Computed values

When a Ru interstitial in 4H-CSi (space group P63mc, #186) (net spin 1 μB at charge -1 and 0 μB at charge -2) is calculated with DFT-HSE06, the ΔQ (-1/-2) is 2.88 amu^½ Å and the maximum atomic displacement between charge states -1 and -2 is 0.32 Å.
We ran DFT-r2SCAN on a Ti–H defect pair (Ti_Al–H_i) in wurtzite AlN (net spin 1 μB at charge +1 and 0 μB at charge 0, in a metastable form at charge +1) (remark: one charge is never the lowest (negative U)) and found that its ΔQ (+1/0) is 1.24 amu^½ Å and its maximum atomic displacement between charge states +1 and 0 is 0.21 Å.
When a Mo interstitial in corundum (Al2O3) (net spin 1 μB at charge +1 and 0 μB at charge 0) is calculated with DD-r²SCAN, the ΔQ (+1/0) is 1.00 amu^½ Å and the maximum atomic displacement between charge states +1 and 0 is 0.07 Å.
We ran DFT-HSE06 on Nb replacing Zr in monoclinic O2Zr (space group P21/c, #14) (net spin 0 μB at charge +1 and 1 μB at charge 0) and found that its ΔQ (+1/0) is 1.26 amu^½ Å and its maximum atomic displacement between charge states +1 and 0 is 0.11 Å.
When a Mg–Ti defect pair (Mg_Hf–Ti_Hf) in m-HfO2 (net spin 1 μB at charge -1 and 0 μB at charge -2) is calculated with DFT-HSE06 (remark: one charge is never the lowest (negative U)), the ΔQ (-1/-2) is 3.18 amu^½ Å and the maximum atomic displacement between charge states -1 and -2 is 0.16 Å.